DFT results

Calculations on KPaO3 (Pm-3m) with DFT-r2SCAN yield an ε_s of 19.
With DFT-r2SCAN, we obtain for SmSiBO5 (P31) an ε_s of 10.
In the lab, MoO3 (Pnma) shows a static permittivity of 17 (at 1 kHz). With r²SCAN+rVV10, we obtain for MoO3 (Pmc21) an ε_s of 78.
With DFT-r2SCAN, we obtain for FeP4 (iron tetraphosphide) (P21/c, No. 14) an ε_s of 22.